transition-state theory on ωB97M(2)//PBE0-D3(BJ) with Lindemann falloff run on gas-phase reaction Ni(CH2CHCH2)Cp → NiHCp + CH2CCH2 (remark: the same calculation in ωB97M-V missed its lab check on main-group rates; the saddle lies below the separated products; far from the other functionals; a bond opens before this saddle, over an unknown barrier; the products need a change of spin) finished: log10 of an upper bound on the rate constant in s⁻¹ (300 °C, in 100 Pa of N2) = -14.9
a collision-limit estimate on PBE0-D3(BJ) with Lindemann falloff run on gas-phase reaction Ru(Me-amd)2(CO)2 → Ru(Me-amd)(CO)2 + Me-amd, Me-amd: N,N'-dimethylacetamidinate (remark: not checked against measurements) finished: log10 of an upper bound on the rate constant in s⁻¹ (300 °C, in 100 Pa of N2) = -5.2